Calculated properties

A neutral Sn vacancy (site 3 of 3) in Hf2ZrSn3N8 [P1] (28-atom cell) was studied in RPBE, where its net spin magnetization integrated over the cell equals 4 μ_B and its maximum atom-resolved spin moment equals 0.749 μ_B.